First-principles data

With PET-OMat-S (machine-learned potential), we obtain for Hf<sub>2</sub>Zr<sub>2</sub>NbC<sub>3</sub>N<sub>2</sub> (No. 44) (-1.5% biaxial strain in the (100) plane) an elastic strain energy of 9.238 meV atom⁻¹ and a mean biaxial stress (tension positive) of -8.250 GPa.
With PBE+D3(BJ), we obtain for CdZrO<sub>2</sub>Br<sub>2</sub> (No. 99) a cell volume per atom of 19.0 Å³ per atom.
Calculations on La3Pb (Pm-3m) with r2SCAN (remark: doubtful) yield a mean Fermi velocity ⟨v<sub>F</sub>⟩ of 3.210 10⁵ m/s.
Calculations on ordered Hg<sub>0.5</sub>Zn<sub>0.5</sub>S (No. 160) (+3% biaxial strain in the (0001) plane) with HSE06@PBE yield a calculated band gap E<sub>g</sub> of 1.23 eV.
Calculations on a two-dimensional crystal of ordered Mg<sub>0.5</sub>Cd<sub>0.5</sub>Br<sub>2</sub> with PBE0 yield an IP of 8.32 eV.
With PBEsol, we obtain for La<sub>3</sub>Pt<sub>2</sub> (No. 148) a density of states within about 0.4 eV of the Fermi energy of 0.946 states/eV per atom.
Calculations on ordered PbS<sub>0.75</sub>Te<sub>0.25</sub> (No. 1) with PBE yield an energy relative to the C2/m ordering of -0.029 meV atom⁻¹.
Calculations on PbGe<sub>3</sub>Se<sub>3</sub>Te (No. 123) with PBEsol yield a cell volume per atom of 24.6 Å³ per atom.